Computed values

compound & space group & experiment & method & ΔE_f [eV/atom] \\
\hline
SeO2 & P42/mbc & formation enthalpy -225 kJ/mol (298 K) & PET-OMat (a learned potential that was trained on PBE), at its own relaxed structure and not DFT's & -0.68 \\